amorphous indium gallium zinc oxide with an atomic ratio of In:Ga:Zn = 5:1:3, Zn atom (bonded to 4 O; 3.35 Å from the defect) at interstitial H (charge -1; as H on metal; nearest metals In at 1.8 Å, In at 1.9 Å, Zn at 2.8 Å, Ga at 2.9 Å and Zn at 3.2 Å); LAK on r2SCAN geometries (remark: such values missed their lab check; a learned potential made the glass; usually not the lowest form at this charge); quadrupole coupling C_Q of ⁶⁷Zn: -29.2 MHz